| formula | case | functional | Bader partial charge of the reacting nitrogen atom at the transition state [e] | Bader partial charge of the reacting hydrogen atom at the transition state [e] | Bader partial charge of the reacting aluminum atom at the transition state [e] | Bader partial charge of the reacting carbon atom at the transition state [e] |
|---|---|---|---|---|---|---|
| β-Si3N4(0001) with 6.0 NH2 and 6.0 NH per nm² | reaction Hf-N-H* + AlMe3 → Hf-N-AlMe2* + CH4 (next cycle's ligand exchange; following N-H* + HfCl4 → N-HfCl3* + HCl and then N-HfCl3* + NH3 → N-HfCl2(NH2)* + HCl and then N-HfCl2(NH2)* + NH3 → N-HfCl(NH2)2* + HCl and then N-HfCl(NH2)2* + NH3 → N-Hf(NH2)3* + HCl; the grafted Hf is bonded to one N and two NH2 of the surface), 1.50 nm² cell | r²SCAN+rVV10 | -1.59 | 0.39 | 2.44 | -0.45 |